Calculated properties

When wurtsalt ZrZnN₂ is calculated with r²SCAN with spin–orbit coupling, the VB spin splitting is 0.00 meV and the SOC-induced conduction-band spin splitting is 1 meV.